- Cd3Ge2Si2Sr2Zn (space group C2, no. 5): DFT (r2SCAN) DOS within ~0.4 eV of E_F 0.231 states/eV per atom, maximum zone-centre vibrational frequency of the computational cell 336.4 cm⁻¹